compound, symmetry, system, functional, result
In4Te3Se, "Pmn21, no. 31", -, r2SCAN+rVV10, ionisation energy I of the free-standing layer 5.05 eV; monolayer electron affinity χ 3.91 eV; monolayer thickness t (top to bottom atomic plane) 6.74 Å; bulk interlayer spacing 9.76 Å; shortest distance between atoms in adjacent layers 3.58 Å
Ta0.5Sb1.5O5, "C2/c, no. 15", random-alloy phase, r²SCAN, mean atomic volume 11.6 Å³ per atom